formula & symmetry & system & method & remark & result \\
\hline
Ga4 N1 P2 Sb1 & P3m1, trigonal & neutral Sb on the N site, 32-atom cell & LDA & - & DOS near E$_F$ (about ±0.4 eV) 0.129 states/eV per atom \\
Cu4 Ni4 Pt1 (110) surface & I4/mmm, tetragonal & 10.7 Å film & PBEsol & - & surface formation energy 2.2 J/m2 \\
Si (010) surface & P2$_1$/m, monoclinic & 5.8 Å film, hydrogen-capped & r2SCAN+rVV10 & - & IP 5.5 eV \\
N2 W1 (10-11) surface & P6$_4$22, hexagonal & 7.9 Å film & HISS & - & theoretical bandgap 1.6 eV \\
Sb3 Se4 & R-3m, rhombohedral & - & r2SCAN+D4 & - & DOS near E$_F$ (about ±0.4 eV) 0.373 states/eV per atom \\
M'-YTaO$_4$ & P2/c, monoclinic & Se dopant on an O site (4-fold site), 3.12% Se & HSE06 & - & lattice constant a 5.137 angstrom; unit-cell parameter b 5.715 angstrom; c-axis length 5.322 angstrom; ⟨d$_{NN}$⟩ at the dopant site 2.489 angstrom; relative change in volume per atom 5.598 % \\
Sc5Ge3 & P63/mcm & Zr substituting for Sc (8-fold site), 1 in 20 & optB88-vdW & doubtful: it includes the strain energy of another functional's geometry & substitutional energy 0.3 eV \\
FeTa2S6 & C2/m & neutral Ta vacancy, 27-atom cell, from the pure elements & r2SCAN+rVV10 & - & defect formation energy 6.3 eV \\